formula  case  method  remark  result
clean InSb (110) facet  reaction Ga(CH3)3(g) → Ga(CH3)2* + CH3* (dissociative adsorption; Ga(CH3)2 goes to the Sb atom and CH3 to the In atom) at two bonded surface atoms (bare In and bare Sb), 1.80 nm² cell  transition-state theory on r2SCAN+rVV10  this method missed its lab check on barriers  log10 of the reaction rate per free site in s⁻¹ from the gas at 1 Torr and 300 °C 2.6; log10 of the reaction rate per free site in s⁻¹ from the gas at 1 Torr and 400 °C 2.2; log10 of the reaction rate per free site in s⁻¹ from the gas at 1 Torr and 500 °C 1.9; log k (base 10, s⁻¹) referenced to the adsorbed state, T = 300 °C 9.7; log k (base 10, s⁻¹) referenced to the adsorbed state, T = 400 °C 10.0; log k (base 10, s⁻¹) referenced to the adsorbed state, T = 500 °C 10.3
zinc-blende ZnS  diffusion of Zn-site Mg via Zn vacancies, path: the lowest for long-range travel, charge -2  HSE06  not checked against measurements  activation energy for migration 1.32 eV
the gas-phase reaction La(Me-amd)3 + H2O → La(OH)(Me-amd)2 + HMe-amd  Me-amd: N,N'-dimethylacetamidinato  transition-state theory on ωB97M-V//PBE0-D3(BJ)  not checked against measurements; the saddle lies below the separated products; the reactants first form a complex; the barrier from the reactants' complex may be much higher  log10 of the reaction frequency per molecule (s⁻¹) in 100 Pa of co-reactant at 400 °C 6.3
amorphous indium-gallium oxide (1:1 In:Ga)  O atom (of a hydroxyl; neighbours Ga at 1.87 Å (which has 4 O), Ga at 1.94 Å (5 O); H at 0.997 Å; 1.0 Å from the defect) at an O vacancy holding two H (charge +2; as one H on metal and a hydroxyl; the missing O was bonded to 3 Ga; nearest metals Ga at 1.9 Å, Ga at 2.0 Å, Ga at 2.4 Å, In at 3.3 Å and Ga at 3.3 Å)  r2SCAN ΔSCF  a learned potential made the glass; without the cell's charged background, about 0.2 eV higher per unit of positive charge  XPS chemical shift ΔEb of the O 1s level relative to its mean in the defect-free film 1.67 eV
water-phase oxidation of Ge-H in the SiGe model cluster GeH(SiH3)2-H by H2O2 with NH3  3 further explicit waters, etchant at 1 mol/L, its parts already together, one-step oxidation  ωB97M-V/C-PCM//B3LYP-D4  this method missed its lab check; B3LYP-D4 and ωB97M-V disagree, so the saddle may be misplaced; probably too high, as this functional overestimates saddles with a long O-O bond; ωB97M-V's barriers for Ge and SiGe are far above those from measured etch rates  overall free-energy barrier ΔG‡ (25 °C, largest climb from the reactants or any earlier minimum) 166.3 kJ/mol; base-10 logarithm of the per-bond Eyring rate in s⁻¹ at 25 °C and a pre-associated etchant concentration of 1 mol L⁻¹ -16.3
amorphous indium-zinc oxide (2:1 In:Zn)  Zn atom (neighbours O at 1.92, 1.96, 2.00, 2.17 and 2.43 Å; nearest metal Zn at 2.92 Å; 2.42 Å from the defect) at interstitial H (charge +1; as a hydroxyl; nearest metals Zn at 2.4 Å, Zn at 2.5 Å, In at 2.6 Å, Zn at 2.6 Å and Zn at 3.0 Å)  LAK ΔSCF on r2SCAN geometries  not checked against measurements; a learned potential made the glass; without the cell's charged background, about 0.2 eV higher per unit of positive charge  XPS chemical shift ΔEb of the Zn 2p level relative to its mean in the defect-free film 0.21 eV
NH2NH on Ru(0001) with 2.0 preadsorbed CH2CHCHCH2 per nm²  1.02 nm² cell  rev-vdW-DF2  -  net Bader charge of the adsorbate -0.31 e; Δφ on adsorption -0.52 eV; maximum harmonic vibrational wavenumber of the adsorbate 3366 cm^-1
unmodified iridium (111)  ordered monolayer of the alcohol C4H10O (R-OH → RO* + ½ H2, R = butyl), 3.93 molecules per nm², 1 per cell  rev-vdW-DF2  -  N_gauche in the tails 0 per cell; average number of bonds to the surface 1 per molecule; d(O_mol–Ir_surf) 2.00 Å
(CH3)2NNH2(ads) → N(CH3)2(ads) + NH2(ads) on F-covered Rh(111), initial F coverage 9.9 atoms nm⁻²  1.01 nm² cell  rev-vdW-DF2  the barrier may be too high, as the path starts above the reactants' lowest state  breaking N–N bond length in the transition state 1.98 Å; rigid-slab imaginary frequency at the first-order saddle point, given as a positive number 402 cm^-1; net Bader charge on the adsorbate in the activated complex 0.45 e; zero-point energy correction to the forward activation energy -0.07 eV
4H-silicon carbide  defect pair of a B dopant on a Si site and C on the Si site, 4H polytype, charge 0, spin 1/2, on the quasi-cubic site of Si and the quasi-cubic site of Si, about C1 symmetry, nucleus: Si with 4 C at 1.88 to 1.92 Å, 4.31 Å from the atom with the most spin  r2SCAN on HSE06 geometries  the isotropic part lacks core polarization  Fermi-contact hyperfine coupling a for silicon-29 -18.1 MHz; axial spin-dipolar term b of the ²⁹Si A-tensor (A∥ = a_iso + 2b) -2.65 MHz
tetragonal polymorph of ZrO2 (P42/nmc) with 6.25% of its cation sites taken by Mg and 12.5% by Nb  stress-free, one quasi-random Zr26Nb4Mg2O64 cell  HSE06  not checked against measurements; the tetragonal cell is distorted, and is tetragonal only on average  pseudocubic lattice parameter, shortest axis 5.054 Å; bpc (apc ≤ bpc ≤ cpc) 5.074 Å; largest pseudocubic lattice parameter 5.285 Å
borophosphosilicate glass with three B and two P to 14 Si (modelled as Si28B6P4O75)  reaction B-O + HBr → B-Br + H-O of one molecule with one B-O bond, at one 1.36 Å bond picked as typical, with the attacked B bonded to 3 O, and the leaving O to 1 B and 1 Si at an angle of 137° to the bond  r2SCAN+rVV10  this method missed its lab check on reaction energies; the glass is a bond-switching model; the attacked bond doesn't fully break  ΔrG at 25 °C and gas partial pressures of 1 bar each 1.01 eV; ΔrG at 400 °C and gas partial pressures of 1 bar each 1.63 eV; ΔrG at 900 °C and gas partial pressures of 1 bar each 2.44 eV
amorphous indium gallium zinc oxide with an atomic ratio of In:Ga:Zn = 2:3:1  In atom (bonded to 6 O; 3.33 Å from the defect) at interstitial H (charge -1; as H on metal; nearest metals Ga at 1.6 Å, In at 1.9 Å, Ga at 2.9 Å, In at 3.3 Å and Ga at 3.4 Å)  LAK on r2SCAN geometries  such values missed their lab check, which had only other elements; a learned potential made the glass; usually not the lowest form at this charge; includes a lasting rearrangement of the glass  ¹¹⁵In NQCC (C_Q) 88 MHz
amorphous In-Ga-Zn oxide (In:Ga:Zn = 1:3:2)  O atom (bonded to 3 Ga; 3.07 Å from the defect) at an O vacancy (charge 0; the missing O was bonded to 3 Ga; nearest metals Ga at 1.6 Å, Ga at 2.5 Å, Zn at 2.6 Å, Ga at 2.6 Å and Ga at 3.3 Å)  HSE06 on r2SCAN geometries  such values missed their lab check; a learned potential made the glass  ¹⁷O quadrupolar coupling constant C_Q 5.75 MHz
a-HfO2 (6.7 OH/nm²)  Cl atom (in Cl5W; bonded to W, and to Hf of the surface) of reacted WCl6 (split into Cl5W (on Hf and O) and Cl (on Hf)), coverage 0.84 per nm²  HSE06 ΔSCF on r2SCAN+rVV10 geometries  its lab check passed, but had no case like this; one small patch, and a learned potential made the glass; other products may be lower  Cl 2p3/2 BE (vs. E_vac of the adsorbate-free surface, one-point calibration to experiment) 203.93 eV
amorphous InGaZnO4  O atom (bonded to 2 Ga and 1 Zn; 3.30 Å from the defect) at an O vacancy with one H 4.2 Å away (charge -1; as H on metal; the missing O was bonded to 2 In, 1 Ga and 1 Zn; the metals nearest to the vacant site are In at 1.6 Å, In at 2.0 Å, Zn at 2.2 Å, Ga at 3.3 Å and Ga at 3.4 Å)  r2SCAN  such values missed their lab check; a learned potential made the glass; metals trap two of the electrons, and in HSE06 such forms are almost never as stable as charge +1  ¹⁷O quadrupolar coupling constant C_Q 5.50 MHz; η (EFG) 0.39